{"compound": "PtRu2GaAl2 (100) surface", "space_group": "Cmmm, orthorhombic", "system": "thickness t = 6.4 Å", "method": "DFT (LDA)", "remark": "doubtful: it includes the strain energy of another functional's geometry", "γ_surf [J/m2]": 2.49}
{"compound": "Cu2Ni3Sn2", "space_group": "C2/m", "system": "(001) surface, 14.5 Å film", "method": "DFT-PBE", "γ_surf [J/m2]": 1.04}
{"compound": "Cd5S4Se", "space_group": "R3m", "system": "(11-20) surface, 8.3 Å film", "method": "PW91", "remark": "doubtful: it includes the strain energy of another functional's geometry", "γ_surf [J/m2]": 0.39}
{"compound": "TiMo3C2N2", "space_group": "P-3m1", "system": "(11-20) surface, 5.7 Å film", "method": "MACE-MPA-0 (machine-learned potential)", "γ_surf [J/m2]": 2.15}
{"compound": "PdAuSn8", "space_group": "C222", "system": "(010) surface, 11.8 Å film", "method": "DFT-PBE", "γ_surf [J/m2]": 0.33}
{"compound": "GeSiO4 (110) surface", "space_group": "I41md, tetragonal", "system": "thickness t = 6.5 Å", "method": "PBE+D3", "remark": "doubtful: it includes the strain energy of another functional's geometry", "γ_surf [J/m2]": 1.14}
{"compound": "HfTaC2 (110) surface", "space_group": "P4/mmm, tetragonal", "system": "thickness t = 6.8 Å", "method": "DFT-PBEsol", "γ_surf [J/m2]": 1.80}
{"compound": "cubic double perovskite BYNO (110) surface", "system": "thickness t = 11.9 Å", "method": "PW91", "remark": "doubtful: it includes the strain energy of another functional's geometry", "γ_surf [J/m2]": 1.33}
{"compound": "fluorite-type lutetium dihydride (111) surface", "space_group": "Fm-3m, cubic", "system": "thickness t = 5.8 Å", "method": "PET-OMat-S (machine-learned potential)", "γ_surf [J/m2]": 0.87}
{"compound": "CoNi2Cu2 (110) surface", "space_group": "I4/mmm, tetragonal", "system": "thickness t = 7.0 Å", "method": "optB88-vdW", "remark": "doubtful: it includes the strain energy of another functional's geometry", "γ_surf [J/m2]": 2.39}
{"compound": "SrCaZn4P4 (010) surface", "space_group": "C2/m, monoclinic", "system": "thickness t = 4.0 Å", "method": "DFT (r2SCAN)", "γ_surf [J/m2]": 0.75}
{"compound": "In2GaPAs2 (11-20) surface", "space_group": "P3m1, trigonal", "system": "thickness t = 6.3 Å", "method": "DFT-PBE", "γ_surf [J/m2]": 0.47}
{"compound": "ThPd2H2 (11-20) surface", "space_group": "P6/mmm, hexagonal", "system": "thickness t = 9.2 Å", "method": "r²SCAN+SOC", "remark": "doubtful: it includes the strain energy of another functional's geometry", "γ_surf [J/m2]": 1.16}
{"compound": "monoclinic zirconium dioxide (001) surface", "system": "thickness t = 8.0 Å", "method": "SevenNet-0 (machine-learned potential)", "remark": "doubtful: the cells may differ in a second way, such as a distortion that only some of them made, so their differences needn't come from the stated change", "γ_surf [J/m2]": 1.16, "measured": "ZrO2 (monoclinic, P21/c): mean surface energy = 2.9 J/m² (surface enthalpy, hydrated surface, averaged over facets, calorimetry on nanoparticles)"}
{"compound": "rock-salt scandium mononitride (110) surface", "system": "thickness t = 9.6 Å", "method": "BLYP", "γ_surf [J/m2]": 2.29}
{"compound": "alpha-quartz SiO2", "space_group": "P3221", "system": "(0001) surface, 7.3 Å film", "method": "PET-MAD-S 1.6 (machine-learned potential)", "γ_surf [J/m2]": 2.54, "measured": "SiO2 (quartz, P3121): mean surface energy = 0.78 J/m² (powder)"}
{"compound": "TiP (titanium monophosphide)", "space_group": "P63/mmc, hexagonal", "system": "(11-20) surface plane, thickness t = 6.9 Å", "method": "DFT-PBEsol", "γ_surf [J/m2]": 1.90}
{"compound": "Na3YCl6", "space_group": "R-3", "system": "(11-20) surface, 14.1 Å film", "method": "DFT-PBEsol", "γ_surf [J/m2]": 0.29}
{"compound": "rock-salt CsCl", "space_group": "Fm-3m", "system": "(001) surface, 3.4 Å film", "method": "DFT-PBEsol", "γ_surf [J/m2]": 0.11}
{"compound": "B1 lead(II) telluride (001) surface", "system": "thickness t = 12.9 Å", "method": "PET-OMat-S (machine-learned potential)", "γ_surf [J/m2]": 0.10}
{"compound": "HfSe2 (hafnium diselenide)", "space_group": "P21/c, monoclinic", "system": "(001) surface plane, thickness t = 6.6 Å", "method": "DFT-PBEsol", "remark": "doubtful: it includes the strain energy of another functional's geometry", "γ_surf [J/m2]": 0.36}
{"compound": "YTaGa6 (100) surface", "space_group": "I4mm, tetragonal", "system": "thickness t = 8.0 Å", "method": "DFT-PBE", "remark": "doubtful: the cells may differ in a second way, such as a distortion that only some of them made, so their differences needn't come from the stated change", "γ_surf [J/m2]": 1.00}
{"compound": "Ga2NP (11-20) surface", "space_group": "P3m1, trigonal", "system": "thickness t = 5.3 Å", "method": "vdW-DF-C09", "remark": "doubtful: it includes the strain energy of another functional's geometry", "γ_surf [J/m2]": 0.86}
{"compound": "AlCu (10-11) surface", "space_group": "R-3m, rhombohedral", "system": "thickness t = 7.2 Å", "method": "DFT (r2SCAN)", "remark": "doubtful: it includes the strain energy of another functional's geometry", "γ_surf [J/m2]": 1.03}